Simulation summary

Compound; Symmetry; Theory; Bulk modulus [GPa]
monoclinic Cu₂Ga₂S₃Te; C2; r2SCAN meta-GGA; 75